At the HSE06-D3//r²SCAN+rVV10 level, TiCl4 adsorbed on GaAs(100)-(2×2), ending in As-S pairs (molecular adsorbate, areal density 0.78 nm⁻²) (remark: not checked against measurements) shows an adsorption energy, defined as E(adsorbate/surface) − E(surface) − E(free adsorbate) of -0.96 eV.